HSE run on ZnInGaO4 (indium gallium zinc oxide) (R3m, No. 160), rhenium substitutional on gallium, μi = μi(pure element) for every species (remark: a hybrid suits this metal reservoir poorly; not checked against measurements) finished: formation energy with Fermi level in mid gap = 2.07 eV, most stable charge with Fermi level in mid gap = 2 e, formation energy with Fermi level at valence band top (charge +4) = -2.59 eV, formation energy with Fermi level at valence band top (charge +3) = -2.04 eV, formation energy with Fermi level at valence band top (charge +2) = -0.97 eV, formation energy with Fermi level at valence band top (charge +1) = 1.40 eV